Computed values

Crystal; Space group; Functional; Enthalpy of formation [eV atom⁻¹]
monoclinic TaGeAs; C2/m, monoclinic; r²SCAN; -0.29